DFT results

Q: What does r2SCAN+rVV10 give for CN-for-S substitution in a suspended 2H-MoS2 monolayer (remark: not checked against measurements)?
A: The formation energy when neutral (from graphite, N2 gas and α-S) is 3.65 eV.